r2SCAN+D3(BJ)-ATM run on C1 N4 Si2 (Aea2) finished: volume = 13.1 Å³/atom